Simulation summary

crystal, space group, system, method, remark, E_surf [J/m2]
RuRh5Al6, Immm, "(001) surface, 18.9 Å film", optB88-vdW, doubtful: it includes the strain energy of another functional's geometry, 2.2
AuSn5Sb4, I4/mmm, "(100) surface, 8.5 Å film", DFT-HSE06, doubtful: it includes the strain energy of another functional's geometry, 0.3
AgSbSe, #62, "(010) surface plane, 8.6 Å thick", DFT (LDA), doubtful: it includes the strain energy of another functional's geometry, 0.5
YSO, #64, "(110) surface plane, 10.2 Å thick", DFT-HSE06, -, 1.1
MgRuRhSi, #216, "(110) surface plane, 8.4 Å thick", DFT-HSE06, doubtful: it includes the strain energy of another functional's geometry, 2.0
Sn6SSe5, C2/m, "(010) surface, 18.9 Å film", PET-OMat-S (machine-learned potential), -, 0.3
LiO, #62, "(001) surface plane, 15.4 Å thick", r2SCAN+rVV10, -, 1.2
AlN, #136, "(110) surface plane, 9.4 Å thick", DFT-HSE06, -, 2.5